Calculated properties

compound  symmetry  case  theory  calculated band gap [eV]
trigonal Bi₄Sb₂S₃  P3̄m1  (0001) in-plane biaxial strain of +2.25%  HSE06+D3  0.7